Calculated properties

crystal & space group & case & method & remark & result \\
\hline
H/Pt(111) with 1.2 H atoms nm⁻² adsorbed on the originally clean surface & - & 0.80 nm² supercell & rev-vdW-DF2//r2SCAN+rVV10 & r2SCAN+rVV10 missed its lab check on level shifts; r2SCAN+rVV10's magnetism here may be an artefact & φ 5.86 eV; work function change upon surface modification -0.07 eV \\
an adlayer of OH on Cu(111) & - & 0.9 nm² cell & rev-vdW-DF2 & at best metastable in rev-vdW-DF2 & work function for an areal density of 11.1 adsorbates per nm² 5.46 eV; mean Bader charge per adsorbate at 11.1 per nm² -0.53 e \\
S/Mo(100) with 5.1 S atoms nm⁻² adsorbed on the originally clean surface & - & 0.79 nm² supercell & r2SCAN+rVV10 & r2SCAN+rVV10's magnetism here may be an artefact; this method missed its lab check on level shifts & φ 4.05 eV; work function change upon surface modification -0.10 eV \\
NiSi & Pnma & free-standing 2.34 nm thick (010) film, 14 atomic layers & RPBE on rescaled r2SCAN geometries & this method missed its lab check on elements' work functions & WF 4.66 eV \\
an adlayer of EtCp on Ir(111) & - & 1.61 nm² cell & rev-vdW-DF2 & a forced packing, past saturation & work function for an areal density of 4.3 adsorbates per nm² 3.72 eV; mean Bader charge per adsorbate at 4.3 per nm² -0.20 e \\
CoSi & P2$_1$3, cubic & unsupported (100) film with a thickness of 0.66 nm, made, 12-atomic-layer slab, Co/Si termination on both sides, each cut 0.87 Å above the adjacent Co/Si layer & PBEsol on rescaled r2SCAN geometries & this method missed its lab check on elements' work functions & WF 4.65 eV \\
Fe on Ag(110) in pseudomorphic registry & - & coverage of 1 monolayer & r2SCAN+rVV10 & - & work function (WF) 3.97 eV; shortest adlayer–Ag(substrate) interatomic distance, first adlayer 2.63 Å; net Bader charge per atom of the first layer 0.38 e; magnitude of the topmost atomic layer's Hirshfeld magnetic moment per atom (spin only) 3.36 μ_B; surface-layer d-band centre with respect to the Fermi level -1.43 eV \\
OH overlayer on C54 TiSi$_2$(131) (mixed Si/Ti termination, a < b < c) & - & supercell area of 1.11 nm² & rev-vdW-DF2 & - & work function for an areal density of 8.1 adsorbates per nm² 3.90 eV; mean Bader charge per adsorbate at 8.1 per nm² -0.73 e; work function for an areal density of 10.9 adsorbates per nm² 3.80 eV; mean Bader charge per adsorbate at 10.9 per nm² -0.75 e \\
PtSi & Pnma, orthorhombic & unsupported Ø 0.64 nm nanowire with [100] axial orientation, made, 12-atom Pt$_6$Si$_6$ repeat unit & RPBE on rescaled r2SCAN geometries & this method missed its lab check on elements' work functions; partly reconstructed from the ideal cut; counted from a Fermi level inside its gap & WF 4.60 eV \\
layer of F adatoms on the Si-terminated (112) surface of tetragonal WSi$_2$ & - & supercell area of 1.24 nm² & rev-vdW-DF2 & - & work function for an areal density of 0.8 adsorbates per nm² 4.84 eV; mean Bader charge per adsorbate at 0.8 per nm² -0.87 e; work function for an areal density of 2.4 adsorbates per nm² 5.32 eV; mean Bader charge per adsorbate at 2.4 per nm² -0.86 e; work function for an areal density of 4.8 adsorbates per nm² 6.13 eV; mean Bader charge per adsorbate at 4.8 per nm² -0.86 e \\
F/NbSi$_2$(10$\bar{1}$2) adlayer system with atomic F on the Si termination & - & supercell area of 1.53 nm² & rev-vdW-DF2 & - & work function for an areal density of 0.7 adsorbates per nm² 4.95 eV; mean Bader charge per adsorbate at 0.7 per nm² -0.86 e; work function for an areal density of 2.0 adsorbates per nm² 4.92 eV; mean Bader charge per adsorbate at 2.0 per nm² -0.86 e \\
pseudomorphic Ru on clean TiN(100) & - & θ = 3 ML & r2SCAN+rVV10 & - & work function (WF) 4.37 eV; shortest adlayer–N(substrate) interatomic distance, first adlayer 2.00 Å; net Bader charge per atom of the first layer -0.17 e; magnitude of the topmost atomic layer's Hirshfeld magnetic moment per atom (spin only) 1.27 μ_B; surface-layer d-band centre with respect to the Fermi level -1.37 eV \\
CH$_3$ adsorbed on Ru(10$\bar{1}$1) & - & supercell area of 0.93 nm² & rev-vdW-DF2 & - & work function for an areal density of 7.6 adsorbates per nm² 3.92 eV; mean Bader charge per adsorbate at 7.6 per nm² -0.31 e; work function for an areal density of 8.6 adsorbates per nm² 3.79 eV; mean Bader charge per adsorbate at 8.6 per nm² -0.30 e; work function for an areal density of 9.7 adsorbates per nm² 4.17 eV; mean Bader charge per adsorbate at 9.7 per nm² -0.28 e \\
Ti on Rh(100) in pseudomorphic registry & - & θ = 3 ML & r2SCAN+rVV10 & - & work function (WF) 4.24 eV; shortest adlayer–Rh(substrate) interatomic distance, first adlayer 2.67 Å; magnitude of the topmost atomic layer's Hirshfeld magnetic moment per atom (spin only) 1.18 μ_B; surface-layer d-band centre with respect to the Fermi level 1.39 eV \\
Al(CH$_3$)* on Al/Rh-terminated RhAl(110) & - & supercell area of 1.01 nm² & rev-vdW-DF2 & - & work function for an areal density of 1.0 adsorbates per nm² 4.75 eV; mean Bader charge per adsorbate at 1.0 per nm² 1.07 e; work function for an areal density of 2.0 adsorbates per nm² 4.54 eV; mean Bader charge per adsorbate at 2.0 per nm² 1.07 e; work function for an areal density of 4.0 adsorbates per nm² 4.25 eV; mean Bader charge per adsorbate at 4.0 per nm² 1.07 e \\
an adlayer of atomic Zn on Co(0001) & - & 0.85 nm² cell & rev-vdW-DF2 & - & work function for an areal density of 1.2 adsorbates per nm² 4.71 eV; mean Bader charge per adsorbate at 1.2 per nm² 0.17 e; work function for an areal density of 11.8 adsorbates per nm² 4.66 eV; mean Bader charge per adsorbate at 11.8 per nm² 0.06 e; work function for an areal density of 14.1 adsorbates per nm² 4.74 eV; mean Bader charge per adsorbate at 14.1 per nm² 0.05 e \\